DFT results

Task: estimate the GGA-PBE result for Pt3Pd3GeSi2 in P-62m (+1.2% (0001) biaxial strain).
Answer: density of states N(E) averaged over approximately EF ± 0.2 eV 0.192 states/eV per atom, strain energy per atom 2.302 meV atom⁻¹ and average in-plane stress (σxx + σyy)/2 (tensile > 0) 1.826 GPa

Q: What does PW91 give for MnCoPd3Ni3 in P-4m2 (-3% (001) biaxial strain)?
A: The magnetization M is 1.1 μB/atom.

Task: estimate the GGA-PBE result for NbV3C4 in Pm-3m.
Answer: volume 10 A^3/atom

Q: What does GGA-PBEsol give for Pt3IrSi4 in Pm (remark: doubtful: it includes the strain energy of another functional's geometry)?
A: The E_form is -0.7 eV per atom.